DFT results

We ran DFT-PBE on the (11-20) surface of Ga2Al2Sb3As (space group R3m) (10.8 Å film) and found that its CBM depth below vacuum is 4.13 eV.
When the (11-20) surface of Li2TaNbO6 (space group R-3) (5.2 Å film) is calculated with MACE-MPA-0 (machine-learned potential) (remark: doubtful: the cells may differ in a second way, such as a distortion that only some of them made, so their differences needn't come from the stated change), the specific surface energy is 0.71 J/m^2.
We ran DFT-PBE on a Ni_Al^0 center in NiCuAl2 (space group #123) (32-atom supercell, elemental reference states) and found that its defect formation energy is 0.34 eV.
When ordered Mo0.5W1.5Pt3Au3 (space group #107) is calculated with DFT-PBE, the ρ is 18.83 g cm⁻³, the avg. NN distance rNN is 2.788 Å, the cell parameter a is 5.628 Å, the lattice parameter c is 16.70 Å, the mean bond length at the Mo site for 12-fold coordination is 2.853 Å and the mean bond length at the W site for 12-fold coordination is 2.865 Å.
We ran DFT (r2SCAN) on WMoIrCu5 (space group #38) and found that its volume is 13.1 Å³/atom.
When Sc2O3 (space group P-3m1) is calculated with MACE-MPA-0 (machine-learned potential), the formation enthalpy is -3.58 eV atom⁻¹. Measurements on Sc2O3 (C-type (bcc), Ia-3) find a formation enthalpy of -1909 kJ/mol (298.15 K).
When a Ta_i^0 center in ordered Ta0.5Nb0.5C (space group #187) (32-atom host supercell) is calculated with DFT-PBEsol, the largest atomic shift in the host crystal is 0.172 Å.
We ran DFT-PBE on the (100) surface of Co2NiSi6 (space group #139) (7.5-Å-thick slab) and found that its work function φ is 5.07 eV.